Simulation summary

Task: estimate the PBEsol result for BaCu4Te2 (Cmmm).
Answer: volume per atom 20.4 A^3/atom

Task: estimate the r2SCAN result for HfNbC2 (P63/mmc).
Answer: TDDFT absorption depth at 30.4 nm 7.2 nm, TDDFT absorption depth at 58.4 nm 7.3 nm, reflectivity at 30.4 nm (TDDFT) 2.75 % and reflectivity at 58.4 nm (TDDFT) 29.4 %

Task: estimate the r2SCAN+rVV10 result for WSiP3 (P63/mmc).
Answer: thermal-conductivity-weighted median phonon mean free path at 300 K from r2SCAN BTE calculations 208.8 nm and fractional four-phonon contribution to the inverse lifetime of heat-carrying phonons at 300 K from Boltzmann transport theory at the r2SCAN level 5.0 %

Task: estimate the r2SCAN+rVV10 result for hafnium oxysulfide (Pnma).
Answer: formation energy per atom -2.73 eV/atom